CaSr2BaS4 (P2/m, monoclinic) was studied in HSE06 (remark: doubtful: it includes the strain energy of another functional's geometry), where its heat of formation equals -2.26 eV per atom.
Sn3CaSe4 (Pm-3m, cubic) was studied in r2SCAN, where its heat of formation equals -0.89 eV per atom.
Au3Cu5 (Cmmm) (at 12 GPa) was studied in HSE06, where its calculated band-gap energy equals 0.00 eV.
Within HSE06, NiAg3In2 (P-3m1) is found to have a heat of formation of -0.03 eV per atom.
Within SOGGA, Al2CaSe4 (I-4, tetragonal) (remark: doubtful: it relaxed to a cell whose proportions differ from the given one's by over 8%) is found to have a volume per atom of 24.7 Å^3/atom.
Within r2SCAN, CdCs2Cl3I (I4mm, tetragonal) is found to have a volume per atom of 37.2 Å^3/atom.
Co2Zn2Si (P-3m1) was studied in PBEsol, where its ρ(300 K) equals 14.8 μΩ·cm.
Within HSE06, InHfTaC (P-6m2, hexagonal) (remark: without LO-TO splitting) is found to have a highest optical phonon frequency at Γ of 649 cm⁻¹.
Within PBEsol, Cd2HgBeS4 (Pmm2) is found to have a VRH shear modulus G of 22.71 GPa, a Hill-averaged Young's modulus of 61.07 GPa, a Voigt-Reuss-Hill Poisson ratio ν_VRH of 0.345, a longitudinal wave velocity of the polycrystalline aggregate of 4.219 km s⁻¹ and an isotropic aggregate V_S of 2.053 km s⁻¹.
chalcopyrite InCuSe2 (+1.6% uniaxial strain parallel to [110]) was studied in r2SCAN0, where its calculated band-gap energy equals 1.59 eV. Experimentally, unstrained InCuSe2 (chalcopyrite, I-42d) has a band gap of 1.02 eV.
Within HSE06, Pb2PtCaO6 (Cmmm, orthorhombic) is found to have a volume per atom of 13.8 Å^3/atom.
Within r2SCAN+rVV10, Ir2Mn (Cmmm, orthorhombic) is found to have a volume per atom of 13.8 Å^3/atom.
Within r2SCAN, IrCo3Nb4 (I4/mmm, tetragonal) is found to have a lowest zone-center optical phonon frequency (negative if imaginary) of 53.38 cm⁻¹.
Within MS-B86bl, FeB2O4 (C2/c, monoclinic) (remark: not the ground state) is found to have a largest on-site spin moment of 3.665 Bohr magnetons.
SnIn5Mg2Ni4 (P-42m, tetragonal) was studied in vdW-DF-cx, where its density of electronic states g(E) within roughly 0.4 eV on either side of the Fermi level equals 0.490 states/eV per atom.
Within r2SCAN+SOC, ordered In2S0.5Se0.5 (C2/m, monoclinic) is found to have a calculated band-gap energy of 0.00 eV.